First-principles data

[r²SCAN+U] ScVO3 (space group Pnma): swelling on filling with Li = 9.6 %, mean voltage on filling with Li = 0.55 V, energy above rivals once filled with Li = 137 meV per atom, mean binding energy of Li in the voids = 0.55 eV
[r²SCAN+U] V5O12 (space group P21/c): swelling on filling with Li = -0.8 %, mean voltage on filling with Li = 3.66 V, energy above rivals once filled with Li = 23 meV per atom, Li atoms taken up per formula unit = 1, mean binding energy of Li in the voids = 3.66 eV
[r²SCAN+U] Magnéli phase V9O17: swelling on filling with Li = 2.1 %, mean voltage on filling with Li = 2.05 V, energy above rivals once filled with Li = 33 meV per atom, Li atoms taken up per formula unit = 1, mean binding energy of Li in the voids = 2.05 eV
[r²SCAN+U] TbVO3 (space group Pnma) (remark: 4f levels left out): swelling on filling with Li = 13.2 %, mean voltage on filling with Li = -0.02 V, energy above rivals once filled with Li = 173 meV per atom, Li atoms taken up per formula unit = 1, mean binding energy of Li in the voids = -0.02 eV